BaB2HfO6 (R-3) (-1% uniaxial strain along [11-20]) was studied in HSE06, where its frequency of the lowest Γ-point optical mode (negative values denote imaginary frequencies) equals 82.07 1/cm.
Within vdW-DF-cx, SrAu$_{3}$ (R$\bar{3}$m) (same cell size and shape as SrZn$_{3}$) is found to have a density of states N(E) averaged over approximately E$_{F}$ ± 0.2 eV of 0.235 states/eV per atom and an average band velocity magnitude at E$_{F}$ of 8.216 10⁵ m/s.
Within r2SCAN, CdZn2S3 (I-4m2) is found to have a theoretical lowest direct band-gap energy E$_{dir}$ of 2.129 eV.
Within r2SCAN, L12 Fe$_{3}$Ge ((001) biaxial strain, ε = +1.6%) is found to have a frequency of the lowest Γ-point optical mode (negative values denote imaginary frequencies) of 183.8 1/cm.
Within r2SCAN50, LiTaIrIn (F$\bar{4}$3m) (same cell size and shape as LiTaIrAl) is found to have a theoretical lowest direct band-gap energy E$_{dir}$ of 4.197 eV.
BaAl$_{2}$GaSi (I4mm) was studied in PBEsol, where its density of states N(E) averaged over approximately E$_{F}$ ± 0.2 eV equals 0.457 states/eV per atom.
CoNiCu$_{2}$ (I$\bar{4}$m2) was studied in WC, where its density of states N(E) averaged over approximately E$_{F}$ ± 0.2 eV equals 1.263 states/eV per atom, its average band velocity magnitude at E$_{F}$ equals 2.087 10⁵ m/s, its spin polarization near E$_{F}$ equals -72.67 % and its largest atomic spin magnetic moment equals 1.589 Bohr magnetons.
Cd$_{2}$Zr$_{3}$O$_{8}$ (C2/m) was studied in HSE06, where its theoretical energy gap equals 4.82 eV.